Calculated properties

Formula; Symmetry; Functional; Density of states within about 0.4 eV of the Fermi energy [states/eV per atom]
Ge₂SbPTe₆; No. 6; MS-B86bl; 0.466